First-principles data

Ir(111) with 3.9 Cl per nm² on its terrace, etch step *IrCl2 + *Cl → IrCl3(g) (the Ir is an adatom, and takes Cl from the terrace), 1.02 nm² cell
functional: RPBE//r2SCAN+rVV10
remark: not checked against measurements
reaction energy excluding product desorption: -0.21 eV

amorphous SiO2 with 4.1 OH per nm², reaction O-H* + O-HfCl3* → (O)2HfCl2* + HCl (later ligand exchange; following O-H* + HfCl4 → O-HfCl3* + HCl; the grafted Hf is bonded to one O and one OH of the surface), 1.45 nm² cell
functional: r2SCAN+rVV10
remark: one patch of a glass that a learned potential made
Bader charge of reacting Hf (TS): 2.57 e
Bader charge of reacting Cl (TS): -0.33 e

two-atom system of uncharged H and As in free space, lowest of the calculated electronic states
functional: scalar-relativistic r2SCAN
E_HOMO at R = 0.6 Å: -6.88 eV
E_HOMO at R = 0.7 Å: -6.65 eV
E_HOMO at R = 0.8 Å: -6.50 eV
E_HOMO at R = 0.9 Å: -6.40 eV
E_HOMO at R = 1 Å: -6.33 eV
E_HOMO at R = 1.1 Å: -6.28 eV

CH2CNCH2* fragmentation step giving CH2N* + CH2C* on a RhAl(110) slab with an Al/Rh mixed termination
functional: harmonic transition-state theory on RPBE//rev-vdW-DF2
200 °C forward rate constant, log10(k/s⁻¹): 2.6
300 °C forward rate constant, log10(k/s⁻¹): 4.6
400 °C forward rate constant, log10(k/s⁻¹): 5.9
log10(k_rev/s⁻¹) at 300 °C, per site at unit coverages: 3.8

the gas-phase dissociative ionization e⁻ + Si(CH2tBu)F3 → SiF3 + CH2tBu⁺ (rearranged) + 2 e⁻
functional: ωB97M-V//ωB97X-D3(BJ)
remark: not checked against measurements
thermochemical reaction threshold ΔE(0 K): 10.68 eV

CH3CCHCCH2(ads) → CH2CCHCCH2(ads) + H(ads) on Al-terminated θ-phase CuAl2(001)
functional: optB88-vdW//rev-vdW-DF2
remark: the same calculation in rev-vdW-DF2 missed its lab check
reaction barrier measured from the adsorbed reactant: 1.03 eV

acetic acid adsorbed on Si(100)-(2×1), with one H on each dimer atom, coverage 0.85 × 10¹⁴ cm⁻², molecular state
functional: rev-vdW-DF2//r2SCAN+rVV10
remark: not checked against measurements; at best metastable, as a reacted form is lower in r2SCAN+rVV10
E_ads (negative for stable adsorption): -0.32 eV

a-Si3N4 with 4.3 NH2/nm² and 4.3 NH/nm², reaction Ru(tmm)(CO)3 → Ru(tmm)(CO)2* + CO (Ru(tmm)(CO)3 = tricarbonyl(trimethylenemethane)ruthenium) at a full inhibitor layer of benzenethiol (bound by PhSH + NH2* → C6H5S* + NH3; 3.4 per nm²), in-plane cell area 1.16 nm²
functional: ωB97M-V//r2SCAN+rVV10
remark: not checked against measurements; a higher saddle may lie on the way; from a constrained structure, not a true saddle; its edge-sharing tetrahedra may be unusually reactive; one patch of a glass that a learned potential made; the slab has a lower form
ΔETS (vs. separated reactants): 2.30 eV
activation energy Ea referenced to the adsorbed state: 2.89 eV
ETS(inhibited) − ETS(uninhibited), each at its best site: 1.45 eV

pristine Ta(110), ordered monolayer of the carboxylic acid C13H26O2 (R-COOH → RCOO* + ½ H2, R = dodecyl), packing density 4.35 molecules/nm², 1 per supercell
functional: rev-vdW-DF2
remark: not checked against measurements; a carboxylate has bent over, and binds through its carbon too
ΔE_rxn per molecule (vs uncoated surface + gas, negative if favourable): -4.19 eV
grafting energy per unit area from the vapour onto the ungrafted surface (negative = favourable): -18.2 eV/nm²

Langmuir–Hinshelwood reaction AlH2* + Ti(N(CH3)2)2Cl2* → AlH2Cl* + Ti(N(CH3)2)2Cl* on the Al-terminated (110) facet of γ-phase TiAl
functional: rev-vdW-DF2
length of the breaking Ti-Cl bond in the transition state: 3.40 angstrom
dTS(Cl-Al), forming bond: 2.34 angstrom
modulus of the imaginary harmonic frequency of the transition structure on a rigid slab: 89 cm^-1
Bader charge on the adsorbate in the transition state (net): -2.11 e
E_ZPE(TS) − E_ZPE(IS): -0.02 eV

SiHOH adsorbed on Si-terminated tetragonal WSi2(112)
functional: rev-vdW-DF2
minimum Si(ads)-Si(surf) bond distance: 2.30 angstrom
d_min(Si–W), adsorbate Si to surface W: 2.58 angstrom
intramolecular O–H bond length of the adsorbed species: 0.98 angstrom
intramolecular O–Si bond length of the adsorbed species: 1.66 angstrom
intramolecular Si–H bond length of the adsorbed species: 1.49 angstrom

fluorinated (110) face of rutile-phase TiO2 carrying 5.2 terminal and 5.2 bridging fluorine atoms per square nanometer, surface F atom (bonded to 2 Ti; 0.6 Å below the surface's top heavy atom; one of 6 alike)
functional: PBEsol ΔSCF on r2SCAN+rVV10 geometries
remark: its lab check passed, but had no case like this; one of several forms of this termination; the surface is metastable, as it has a lower form
fluorine 1s ionisation energy referred to the vacuum level and calibrated against one measured line: 692.08 eV

an intermediate of the gas-phase ligand exchange TaBr5 + Al(CH3)2Cl → TaBr4Cl + Al(CH3)2Br, singlet, with both the old and the new bonds
functional: PW6B95-D3(BJ)//ωB97X-D3(BJ)
remark: not checked against measurements
ΔH_298 with respect to the isolated reactants: -99.7 kJ/mol

P42/nmc ZrO2 containing 12.5 cation% La, 6.25 cation% Ti and compensating vacancies on 3.12% of O sites, zero stress, one Zr26La4Ti2O62 special quasirandom structure (SQS)
functional: DFT (PBEsol)
remark: not checked against measurements; the tetragonal cell is distorted, and is tetragonal only on average
calculated band gap Eg (counting any defect levels): 3.28 eV

Ti2AlC in P63/mmc, Co migration by the vacancy mechanism, on Al's site, paired with a vacancy of Al
functional: r2SCAN meta-GGA
remark: this method missed its lab check; a lower path may be missing; diffusion in real samples may be far faster
Q with thermal equilibrium vacancies (relative to bulk Al): 3.77 eV

the Σ3 (11-1)/(-1-15)[1-10] asymmetric tilt grain boundary in rock-salt TiC
functional: DFT (PBEsol)
remark: not checked against measurements
work of separation, W_sep: 4.53 J m⁻²

one Sn atom on defect-free freestanding single-layer 1H-NbS2
functional: RPBE on rev-vdW-DF2 geometries
remark: not checked against measurements
through-sheet diffusion barrier from where the atom lands: 5.39 eV

V_ZnH_2 near the interface of amorphous HfO2 on amorphous InGaZn4O7, 2.2 angstroms inside the InGaZn4O7 (amorphous) from interface 1
functional: HSE06 hybrid DFT
remark: one site in one model; a metastable level; the glass itself may hold the carrier; the passivant doesn't stay bonded at the defect; the defect moves or rebonds away from this site; includes a wider rearrangement of the stack; this method missed its lab check
Et − Ev (+3/+2), a-InGaZn4O7: 1.54 eV

ZrN in Fm-3m, Pt migration by the vacancy mechanism, on N's site, paired with a vacancy of N
functional: optB86b-vdW on r2SCAN geometries
remark: not checked against measurements
binding energy of the solute–vacancy pair (positive values mean binding): 0.03 eV

In-Zn-O in the amorphous phase (In:Zn at. ratio 1:2), Zn atom (neighbours O at 1.95, 1.99 and 2.00 Å; H at 1.64 and 1.85 Å; nearest metal Zn at 2.80 Å; 1.64 Å from the defect) at an O vacancy holding two H (charge +1; as two H on metals; the missing O was bonded to 1 In and 3 Zn; nearest metals Zn at 1.7 Å, In at 1.9 Å, Zn at 2.2 Å, Zn at 2.7 Å and In at 3.2 Å)
functional: LAK on r2SCAN geometries
remark: a learned potential made the glass; the isotropic part lacks core polarization; this form is never the stable one in HSE06
isotropic value of the ⁶⁷Zn hyperfine A tensor: -51.2 MHz
smallest-magnitude principal component of the zinc-67 hyperfine interaction: -33.0 MHz
⁶⁷Zn hyperfine coupling Ayy (intermediate-magnitude principal value): -49.4 MHz
⁶⁷Zn hyperfine coupling Azz (largest-magnitude principal value): -71.2 MHz

gas-phase reaction Cr(CO)5(PEt3) → Cr(CO)5 + PEt3
functional: PBE0-D3(BJ)
r(Cr-P), leaving ligand, reactant geometry: 2.353 angstrom
total Mayer-Wiberg bond order to the leaving ligand: 0.45
relaxed stretching force constant of the bond being broken: 142 N/m
QTAIM charge of the leaving ligand in the reactant: 0.24 e
De (frozen fragment geometries): 239 kJ/mol

InGaZnO4 in P2/m, oxygen-tin pair (O_{i}–Sn_{Ga}), Ga and Zn ordered in rows, charge -1, atom: Sn with 6 O at 1.93 to 2.17 Å, part of the defect
functional: r2SCAN ΔSCF
remark: such values missed their lab check, which had only other elements
Sn 3d XPS chemical shift vs. Sn on the Ga site (q = +1): -1.65 eV
initial-state Sn 3d binding-energy shift with respect to the Sn_Ga defect with charge +1: -1.66 eV
final-state relaxation contribution to the Sn 3d BE shift (reference: Sn on the Ga sublattice at charge +1): 0.01 eV

reaction TiF4(g) + Si2Cl6(g) → Ti(SiCl3)F3(g) + SiCl3F(g)
functional: r2SCAN-D4//ωB97X-D3(BJ)
remark: not checked against measurements
enthalpy of reaction at 298 K: 58.2 kJ/mol

freestanding Ga2O3 membrane with (001) faces and 6 cation layers, taken from the β polymorph (C2/m), indexed on a 12.2 × 3.0 × 5.8 Å cell, 2×1 cell, with 1 × (O added as a peroxide) on each face per 37 Å² cell
functional: r2SCAN+rVV10
remark: not checked against measurements; the k-mesh can miss a band edge
Eea relative to the bulk conduction-band edge (mean of both sides): 4.96 eV